{"compound": "acetone adsorbed on 4H-SiC(0001), with one OH on each top Si atom", "system": "molecular adsorption, coverage 1.02 nm⁻²", "method": "rev-vdW-DF2//r2SCAN+rVV10", "remark": "not checked against measurements; an idealized termination", "adsorption energy, defined as E(adsorbate/surface) − E(surface) − E(free adsorbate) [eV]": -0.37}
{"compound": "α-quartz silica", "system": "C-H pair (C_O–Hᵢ), charge +1, C1 symmetry, local vibrational mode: the only one, mainly a stretch of C-H", "method": "RPBE at r2SCAN's lattice", "harmonic vibrational frequency [cm⁻¹]": 3098}
{"compound": "crystalline InGaZnO₄ (R3m) at a substitutional Be doping level of 1.4×10²¹/cm³ (Zn-site fraction 11.1%)", "system": "crystal with separate Ga and Zn layers, neutral dopants in a periodic supercell, undoped r2SCAN lattice parameters, without SOC", "method": "LAK on r2SCAN geometries", "remark": "not checked against measurements", "electron–dopant scattering potential (rms matrix element × cell volume) for states 0.73 Å⁻¹ apart and 1.51 eV from the band edge [eV Å³]": 20}
{"compound": "gallium arsenide", "system": "Ag dopant on a Ga site (AgGa), 1×10²⁰ cm⁻³ of defects in the -2 charge state, neglecting phonon-carrier scattering", "method": "HSE06 (partly with r2SCAN force constants) + T-matrix and Boltzmann transport", "remark": "the same calculation in r2SCAN missed its lab check on dopants that give free carriers; the defect's scattering is probably a little low", "kL (T = 300 K, boundary scattering length 20 nm) [W/m·K]": 5.53, "kL (T = 300 K, boundary scattering length 100 nm) [W/m·K]": 10.6, "kL (T = 300 K, boundary scattering length 1000 nm) [W/m·K]": 17.8}
{"compound": "α-aluminum oxide", "system": "H-H pair (Hᵢ–Hᵢ), charge +1, spin 1/2, about C1 symmetry, nucleus: O with 1 H at 1.76 Å and 4 Al at 1.87 to 2.01 Å, 1.76 Å from the atom with the most spin", "method": "HSE06", "remark": "this charge is never the stable one", "¹⁷O principal hyperfine coupling constant (smallest in magnitude) [MHz]": -40.5, "¹⁷O HFC principal value Aii (second largest in magnitude) [MHz]": -40.6, "¹⁷O principal hyperfine coupling constant (largest in magnitude) [MHz]": -88.6, "core-polarization contribution to the ¹⁷O isotropic hyperfine coupling constant [MHz]": 12.4}
{"compound": "loss of one Cl atom from adsorbed AlClI₂ to the surface, forming AlI₂* and Cl*, on Al-terminated Al₃Ti(110)", "method": "harmonic transition-state theory on RPBE//rev-vdW-DF2", "log10 of the forward rate constant in s⁻¹ at 200 °C": 11.0, "log10 of the forward rate constant in s⁻¹ at 300 °C": 11.3, "log10 of the forward rate constant in s⁻¹ at 400 °C": 11.5, "log10 of the backward rate constant in site⁻¹ s⁻¹ at 300 °C and unit coverages": 11.2, "log10 of the reactive uptake coefficient per gas-surface collision at T = 300 °C": 0.0}
{"compound": "monoclinic IGZO", "space_group": "P2/m", "system": "Al-Li pair (AlZn–LiZn), Ga and Zn ordered in rows, charge 0, atom: Li with 5 O at 1.94 to 2.47 Å, part of the defect", "method": "HSE06 ΔSCF on r2SCAN geometries", "remark": "such values missed their lab check, which had only other elements", "Li 1s BE shift referenced to the lithium-on-zinc defect with charge -1 [eV]": 0.42}
{"compound": "elementary step CH₃CH₂C(O)CCCHCHC* + * → CH₃CH₂C(C)O* + CCHCHC* on Mo(321)", "method": "harmonic transition-state theory on optB88-vdW//rev-vdW-DF2", "remark": "the same calculation in rev-vdW-DF2 missed its lab check on barriers", "log10 of the forward rate constant in s⁻¹ at 200 °C": 3.4, "log10 of the forward rate constant in s⁻¹ at 300 °C": 5.1, "log10 of the forward rate constant in s⁻¹ at 400 °C": 6.3, "log10 of the backward rate constant in site⁻¹ s⁻¹ at 300 °C and unit coverages": 0.3}
{"compound": "gas-phase dissociative electron attachment e⁻ + ZnEt(NEt2) → ZnEt + NEt2⁻", "method": "r2SCAN-D4//ωB97X-D3(BJ)", "remark": "not checked against measurements", "reaction threshold energy from thermochemistry at 0 K [eV]": 2.22}
{"compound": "gas-phase dissociation Cu(nacnac)(PH3) → Cu(PH3) + nacnac", "system": "nacnac: N,N'-dimethyl-2,4-pentanediiminato", "method": "PBE0-D3(BJ)//ωB97X-D3(BJ)", "remark": "not checked against measurements", "bond dissociation energy D_0 [eV]": 4.06}
{"compound": "BN", "space_group": "F-43m", "system": "Zn migration by the interstitial mechanism, path: the lowest for long-range travel, charge +2", "method": "r2SCAN", "remark": "a rival form or path lies close; not checked against measurements", "migration volume ΔVm = ∂Em/∂P [Å^3]": 1.5, "strain derivative of the migration barrier for biaxial strain in the (001) plane (tensile positive), minimum over orientations [meV/%]": -85, "biaxial strain sensitivity of the activation energy for migration, (001) plane, tension positive, signed maximum over orientations [meV/%]": -47, "lower limit over orientations of the slope of hopping barrier versus tensile strain, uniaxial loading along [110] [meV/%]": -170, "upper limit over orientations of the slope of hopping barrier versus tensile strain, uniaxial loading along [110] [meV/%]": 85}
{"compound": "N diffusion into the Si-terminated (112) surface of tetragonal MoSi₂", "system": "N overlayer of areal density 4.8 nm⁻² (4 atoms per cell), most weakly held atom penetrating from its optimal site on the surface to its optimal site no more than 2.15 Å beneath it, remainder left adsorbed", "method": "r2SCAN+rVV10 + harmonic transition-state theory on rescaled rev-vdW-DF2 geometries and vibrations", "remark": "not checked against measurements", "log10 k (k in s⁻¹) at 200 °C": -9.9, "log10 k (k in s⁻¹) at 300 °C": -5.9, "log10 k (k in s⁻¹) at 400 °C": -3.0}
{"compound": "gas-phase dissociative ionization e⁻ + InHMe2 → InHMe + CH3⁺ + 2 e⁻", "method": "ωB97M-V//ωB97X-D3(BJ)", "remark": "not checked against measurements", "reaction threshold energy from thermochemistry at 0 K [eV]": 12.49}
{"compound": "the reaction CCHC(O)CHCC* → CCHC(O)CHC* + C* on Rh(211)", "method": "rev-vdW-DF2", "r‡(C–C), breaking bond [Å]": 1.96, "absolute value of the transition-state imaginary frequency, frozen slab [cm⁻¹]": 536, "q_Bader(ads) at the TS [e]": -1.10, "ZPE correction to the forward barrier [eV]": -0.06}
{"compound": "the reaction Ru(tmm)* → Ru(CH2C(CH)CH2)* + H* on Ru(0001) precovered with 11.8 O per nm²", "system": "1.02 nm² cell, tmm: trimethylenemethane", "method": "rev-vdW-DF2", "remark": "this method puts whole depositions too far uphill", "reaction energy for separately adsorbed reactants and products [eV]": 0.99}
{"compound": "monoclinic ordered Hf₀.₅Zr₀.₅O₂", "space_group": "Pc", "system": "La dopant on a Hf site (LaHf), polar orthorhombic phase, Hf and Zr in alternate (001) planes, charge 0, spin 1/2, about C1 symmetry, nucleus: O with 2 Hf at 2.13 to 2.20 Å, 1 Zr at 2.27 Å and 1 O at 2.28 Å, with the most spin", "method": "r2SCAN on HSE06 geometries", "remark": "a lower, rearranged state exists; the defect's images may have set the spin's place", "¹⁷O quadrupole coupling constant [MHz]": -7.59, "site spin magnetisation (Voronoi-cell integration) [electrons]": 0.514}
{"compound": "Si(100)-(2×1) with H-Si-Si-H dimers versus OH-terminated amorphous SiO₂ (4.1 groups/nm²)", "system": "initial uptake of B2H6 with no inhibitor, at 10 Pa precursor", "method": "transition-state theory on rev-vdW-DF2//r2SCAN+rVV10 (no better than guessing on published processes)", "remark": "this method missed its lab check on sticking probabilities; first steps on ideal surfaces, not a film's selectivity; one patch of a glass that a learned potential made; the slab has a lower form; this approach missed its lab check on selectivity; uptake on H-terminated Si may be too low", "decadic logarithm of the rate of uptake on H-terminated Si normalised to that on SiO₂ (400 °C)": -2.9, "decadic logarithm of the rate of uptake on H-terminated Si normalised to that on SiO₂ (500 °C)": -2.3, "decadic logarithm of the rate of uptake on H-terminated Si normalised to that on SiO₂ (600 °C)": -1.8}
{"compound": "layer of Br adatoms on C54-TiSi₂(131) with Si/Ti termination (lattice constants a < b < c)", "system": "periodic surface cell of 1.11 square nanometres", "method": "RPBE//rev-vdW-DF2", "remark": "not checked against measurements; the surface itself rearranges", "mean energy of formation per adsorbate from Br₂(g) at 10.9 per nm² [eV]": -0.78}
{"compound": "reaction Ta((CH3)3CN)(N(CH3)2)3(NH2)* → Ta((CH3)3CN)(N(CH3)2)2(NH2)* + N(CH3)2* on N-terminated ε-TaN(10-11)", "method": "RPBE//rev-vdW-DF2", "remark": "this method puts whole depositions too far uphill", "reaction energy for separately adsorbed reactants and products [eV]": -1.02}
{"compound": "amorphous SiO₂ on an amorphous InGaZnO₄ substrate", "system": "model's 7 O atoms bonded to two Ga and one In in the amorphous InGaZnO4 in a stack", "method": "PBEsol on HSE06 geometries", "remark": "atoms' shifts narrowly missed their lab check; one small model of the interface", "avg. initial-state O 1s CLS vs. mean BE in the a-InGaZnO₄ interior [eV]": -0.03, "minimum initial-state ΔBE(O 1s) vs. mean line in the a-InGaZnO₄ interior [eV]": -0.42, "max. initial-state O 1s BE shift (vs. mean BE inside the a-InGaZnO₄) [eV]": 0.39}
{"compound": "C/NbSi₂(101̄2) (Si-terminated surface)", "system": "C coverage 1.0 atoms/nm², lowest-energy site", "method": "r2SCAN+rVV10 on rescaled rev-vdW-DF2 geometries", "remark": "the same calculation in rev-vdW-DF2 missed its lab check on pure metals", "Ead for CH₄(g) → C(ad) + 2 H₂(g) (Ead < 0 exothermic) [eV]": 1.97}
{"compound": "wurtzite AlN", "space_group": "P63mc", "system": "As on N's site, charge +3, spin 1/2, about C1 symmetry, nucleus: Al with 3 N at 1.83 to 1.87 Å and 1 As at 2.28 Å, 2.28 Å from the atom with the most spin", "method": "r2SCAN on HSE06 geometries", "remark": "the isotropic part lacks core polarization", "isotropic component of the aluminum-27 hyperfine interaction [MHz]": -14.1, "axial part b of the aluminum-27 hyperfine interaction (A∥ = A_iso + 2b) [MHz]": 0.22}
{"compound": "hydroxylated wurtzite ZnO(0001) (5.6 bridging OH/nm²) with 5.5 OH/nm² exchanged for Cl", "system": "in-plane supercell area: 1.08 nm2", "method": "HSE06//r2SCAN+rVV10", "remark": "the polar slab has an unscreened field", "valence band maximum of the slab relative to vacuum [eV]": -8.28, "conduction band minimum of the slab relative to vacuum [eV]": -5.26}
{"compound": "Σ3 [11̄0] asymmetric tilt grain boundary joining the (771) and (113) planes in rocksalt MgO", "method": "HSE06", "remark": "from thin grains and few k-points, so it can be tenths of an eV off; the two grains' band edges are offset, which narrows the gap", "computed Eg [eV]": 4.31, "highest occupied level relative to the bulk VBM [eV]": 0.64, "lowest empty level referenced to the bulk CBM [eV]": -1.27}